PBEsol+D3 run on Cd2Hg3Te5 in Imm2, (100) surface, 9.2 Å film finished: ionization potential = 5.1 eV
DFT-HSE06 run on Mn2NiAl3 in P4/mmm, (110) surface, 3.9 Å film (remark: doubtful) finished: density of states within about 0.2 eV of the Fermi level = 0.328 states/eV per atom, spin polarisation near the Fermi level = -9.49 %
DFT-r2SCAN run on BaPt3 in R-3m, #166, (10-10) face, 6.6 Å film finished: work function = 3.6 eV
DFT-r2SCAN run on Hf6RhSn2 in P-62m, neutral Sn vacancy, 27-atom cell, from the pure elements finished: formation energy = 3.5 eV
r2SCAN+SOC run on La2Cu3Ga4Ge in P-4m2, #115 finished: density of states within about 0.4 eV of the Fermi level = 0.377 states/eV per atom
vdW-DF3-opt1 run on Ta2O5 in Cmmm, neutral Ti interstitial, 28-atom cell, from the pure elements (remark: doubtful: it includes the strain energy of another functional's geometry) finished: formation energy = 0.3 eV
DFT-PBEsol run on CdGeN2 in Pna21, (010) surface, 3.4 Å film finished: electron affinity = 4.3 eV
PBEsol+U run on TiVO4 in P21/m, P substituting for O (site 4 of 4), 1 in 16 finished: net spin moment of the cell = 3.001 μB, largest spin moment on one atom = 1.024 μB
r2SCAN-L run on ZrP2O6F2 in P-3m1 (remark: doubtful) finished: mean electron effective mass = 1.18 electron masses
DFT-PBEsol run on Ga5N2PAs2 in Cm, #8, neutral point defect V_N (site 1 of 2), 30-atom cell, from the pure elements finished: formation energy = 0.8 eV
r2SCAN+SOC run on TiIn2 in Cmmm, #65, (100) face, 6.3 Å film finished: work function = 4.2 eV
DFT-HSE06 run on In3Ga5P5As3 in Pmm2, #25, neutral point defect V_As (next to 2 Ga and 2 In), 32-atom cell, from the pure elements (remark: doubtful: it includes the strain energy of another functional's geometry) finished: formation energy = 2.7 eV
MVS run on In2GaP2As in I-4m2, #119, (100) face, 6.1 Å film finished: calculated smallest direct gap = 1.163 eV
SOGGA run on ZrSeTe, neutral point defect V_Te in a sheet, 36-atom cell, from the pure elements (remark: doubtful: it includes the strain energy of another functional's geometry) finished: formation energy = 1.8 eV
DFT-r2SCAN run on In2Ga2STe3 in R3m, #160, (11-20) face, 4.1 Å film finished: surface energy = 0.1 J/m²
DFT-HSE06 run on Hf3Zr2S4Se6, 2D form finished: ionization potential = 6.4 eV
rMS-RPBEl run on Ge3Si in Pmc21 finished: calculated band gap = 0.3 eV
DFT-HSE06 run on Sr3AsClBr2 in P4/mmm, #123 finished: calculated widest gap near the Fermi level = 2.311 eV, calculated gap between filled and empty levels = 2.311 eV
HSEsol run on FeNiGa2 in P4/mmm, #123 finished: density of states within about 0.4 eV of the Fermi level = 0.183 states/eV per atom
DFT-PBEsol run on ilmenite-type ZnGeO3, (10-11) face, 12.4 Å film finished: ionization potential = 7.1 eV
SOGGA11 run on perovskite CrMn2SbO6, neutral point defect V_Mn, 40-atom cell (remark: not the ground state) finished: net spin moment of the cell = 45 μB, largest spin moment on one atom = 4.514 μB
DFT (LDA) run on IrPt3Ni3 in R-3, #148 (remark: doubtful: it includes the strain energy of another functional's geometry) finished: formation energy = 0.0 eV per atom
MS-B86bl run on Ag3SF2 in Immm finished: calculated band gap = 0.0 eV
TM run on Pt3PdSe8 in R-3m, sheet, 2 layers finished: ionization potential = 5.3 eV
DFT-HSE06 run on Tl2HgBr4 in C2/m, #12, (001) face, 22.2 Å film finished: surface energy = 0.0 J/m²
PBEsol+DMFT run on Hf2VS4Se2 in P-3m1, #164, neutral point defect Vac_V, 36-atom cell finished: largest lasting moment of a d shell in the paramagnet = 0.433 μB, largest instantaneous moment of a d shell = 1.829 μB
MACE-MPA-0 (machine-learned potential) run on Mg2La2BiSbO in Cmcm finished: shear modulus (Hill average) = 27.58 GPa, Young's modulus (Hill average) = 71.17 GPa, highest zone-centre vibration of the computed cell = 270.2 cm⁻¹, energy of mixing from Mg2La2Sb2O and Mg2La2Bi2O in the I4/mmm structure = 6.756 meV/atom, Poisson's ratio (Hill average) = 0.290, longitudinal speed of sound in a polycrystal = 3.774 km/s
DFT (LDA) run on AgCu9 in P4/mmm, (110) surface, 5.5 Å film (remark: doubtful: it includes the strain energy of another functional's geometry) finished: surface energy = 2.1 J/m²
optB88-vdW run on Sr8MgIn2 in Immm, #71, (010) face, 9.6 Å film (remark: doubtful: it includes the strain energy of another functional's geometry) finished: surface energy = 0.5 J/m²
PET-OMat-S (machine-learned potential) run on Nb2Sn2S7Se in P3m1, #156, neutral point defect V_Nb (next to 3 S and 3 Se), 36-atom cell, from the pure elements (remark: doubtful: it includes the strain energy of another functional's geometry) finished: formation energy = 3.9 eV
DFT-HSE06 run on HgGe2S2 in R-3m, #166, (11-20) face, 3.6 Å film finished: ionization potential = 5.3 eV
DFT-PBEsol run on HfTi3Ga2 in Pmc2_1, #26 finished: density of states within about 0.4 eV of the Fermi level = 1.159 states/eV per atom, shear modulus (Hill average) = 54.59 GPa, Young's modulus (Hill average) = 143.3 GPa, Poisson's ratio (Hill average) = 0.313, longitudinal speed of sound in a polycrystal = 5.162 km/s, transverse speed of sound in a polycrystal = 2.695 km/s